DFT results

protonolysis reaction MoH(O)<sub>2</sub>Br(g) + H<sub>2</sub>(g) → MoH<sub>2</sub>(O)<sub>2</sub>(g) + HBr(g) by ωB97X-D3(BJ) → first reactant's reacting Mo–Br bond length 2.39 angstrom, Mayer bond index for the Mo-Br bond that reacts in the first reactant 1.03, q<sub>Hirshfeld</sub>(Mo) in the first reactant 0.83 e, reactive hydrogen–hydrogen bond length in the second reactant 0.76 angstrom, Mayer bond order of the reactive hydrogen–hydrogen bond in reactant 2 1.00
sinoite (Si<sub>2</sub>N<sub>2</sub>O), Bi on the Si site, M<sub>tot</sub> = 1 μ_B at q = -2, M<sub>tot</sub> = 0 μ_B at q = -3, metastable state at q = -2 by HISS (remark: it has rearranged away from the named sites; one charge is never the lowest (negative U); the same atoms are lower as another defect; one vibration describes it poorly; such values missed their lab check) → S<sub>HR</sub> in charge state -2, from the geometry of charge state -3 72, effective phonon energy ħΩ in charge state -2, along the -2/-3 configuration coordinate 15 meV, S<sub>HR</sub> in charge state -3, from the geometry of charge state -2 78, effective phonon energy ħΩ in charge state -3, along the -2/-3 configuration coordinate 21 meV, full width at half maximum of the emission band at 0 K for hole capture at charge -3 0.44 eV
low-density a-InGaZnO<sub>4</sub> (ρ = 5.24 g/cm³), Ga atom (neighbours O at 1.80, 1.86 and 1.87 Å; nearest metal Zn at 2.66 Å; 2.66 Å from the defect) with the most spin in its sphere at an O vacancy holding one H (charge 0; as H on metal; the missing O was bonded to 2 In and 2 Zn; nearest metals In at 2.0 Å, Zn at 2.2 Å, Zn at 2.2 Å, In at 2.2 Å and Ga at 2.7 Å) by LAK on r2SCAN geometries (remark: not checked against measurements; a learned potential made the glass; it may ionize in a larger cell; the isotropic part lacks core polarization; this form is never the stable one in HSE06) → isotropic ⁶⁹Ga hyperfine interaction A<sub>iso</sub> 1573 MHz, principal hyperfine parameter A<sub>ii</sub>(⁶⁹Ga), smallest by absolute value 1500 MHz, gallium-69 principal hyperfine parameter A of intermediate magnitude 1505 MHz, largest-magnitude principal value of the ⁶⁹Ga hyperfine tensor 1713 MHz
a-La<sub>2</sub>Hf<sub>2</sub>O<sub>7</sub>, reaction Hf-O + H2O → Hf-OH + H-O of one molecule with one Hf-O bond, at one 2.03 Å bond chosen for a low-energy saddle point, where the Hf under attack has 6 O neighbours and the leaving O has 1 Hf and 3 La, its other bonds lying at 87°, 95° and 96° to this one by PBE0-D3(BJ) on r2SCAN+rVV10 geometries (remark: the same calculation in r2SCAN+rVV10 missed its lab check on reaction energies; a learned potential made the glass; other bonds change too; the search is unsure in glasses with a metal; the molecule falls apart with no barrier; the attacked bond doesn't fully break; the energy may include a settling of the glass) → E(product) − E(empty glass) − E(free molecule) -0.57 eV
monoclinic HfO<sub>2</sub> [#14], pair made of In on the Hf site and Zr on the Hf site, charge 0, spin 1/2, about C1 symmetry, nucleus: Zr with 7 O at 2.02 to 2.27 Å, part of the defect, 3.87 Å from the atom with the most spin by PBEsol on HSE06 geometries → C<sub>Q</sub>(⁹¹Zr) -27.0 MHz, site spin magnetisation (Voronoi-cell integration) -0.001 electrons
elementary step NH<sub>3</sub>* + * → NH<sub>2</sub>* + H* on Mo<sub>5</sub>Si<sub>3</sub>(110) with Si termination by harmonic transition-state theory on rev-vdW-DF2 (remark: this method missed its lab check on barriers) → log₁₀ of the forward rate constant k<sub>f</sub> (s⁻¹) at 200 °C 4.2, log₁₀ of the forward rate constant k<sub>f</sub> (s⁻¹) at 300 °C 5.6, log₁₀ of the forward rate constant k<sub>f</sub> (s⁻¹) at 400 °C 6.5, lg(k<sub>rev</sub>/s⁻¹) at 300 °C, site-normalised, unit coverages -1.8, log10 of the fraction of gas-phase collisions with the surface that lead to reaction at 300 °C -2.6
Mo(110), with half a layer of O in threefold hollows (2×1), band of the twist of NH2 bonded to Mo and N (mixed with the rock of NH2 bonded to Mo and N; one mode per cell) at the reacting site after the step N2H4 → NHNH2* + H* (N2H4 dissociates at a bond to H), 1.1 nm² cell by r2SCAN+rVV10 (remark: the product may have lower forms) → weight of the assigned motion in the band 71 %
amorphous 1:3:6 indium-gallium-zinc oxide, Zn atom (bonded to 4 O at 1.93 to 2.00 Å), defect-free quenched configuration #5 by LAK on r2SCAN geometries (remark: such values missed their lab check; a learned potential made the glass) → ⁶⁷Zn quadrupolar coupling constant C_Q 20.3 MHz